Computed values

Task: estimate the PW6B95-D3(BJ)//ωB97X-D3(BJ) result for the product complex of the gas-phase reaction Hf(MeCp)2(CH3)2 + SiH(NH2)3 → HfH(MeCp)2(CH3) + Si(CH3)(NH2)3 (singlet; second reactant: a molecular model of a hydride on nitride; surface modeled: silicon nitride) (remark: not checked against measurements).
Answer: enthalpy change from the free reactants at 298 K -59.8 kJ mol⁻¹

Task: estimate the PBE0-D3(BJ)//ωB97X-D3(BJ) result for the product complex of the gas-phase protolysis Ir(hfac)(CO)2 + CH3OH → Ir(CH3O)(CO)2 + Hhfac (singlet; Hhfac: hexafluoroacetylacetone (enol), hfac: hexafluoroacetylacetonate) (remark: not checked against measurements).
Answer: enthalpy change from the free reactants at 298 K 74.0 kJ mol⁻¹